Computed values

Li5AlS4 (P21/m) / r2SCAN meta-GGA / one-dimensional r.m.s. amplitude of vibration of lithium atoms at 298 K: 0.163 angstrom / one-dimensional r.m.s. amplitude of vibration of aluminum atoms at 298 K: 0.102 angstrom / one-dimensional r.m.s. amplitude of vibration of sulfur atoms at 298 K: 0.110 angstrom
monoclinic FeNaO8S2 (C2/m, No. 12) / r²SCAN+U / vibrational free energy F_vib at T = 50 K: 90 meV per atom / vibrational free energy F_vib at T = 100 K: 89 meV per atom / vibrational free energy F_vib at T = 200 K: 80 meV per atom / vibrational free energy F_vib at T = 298 K: 64 meV per atom / vibrational free energy F_vib at T = 600 K: -15 meV per atom / vibrational free energy F_vib at T = 1000 K: -171 meV per atom